WC predicts that Ba3SnTi2O9 [P4/mmm, no. 123] (pressurized to 15 GPa) has a hole mass (harmonic mean over directions) of 1.099 m_e.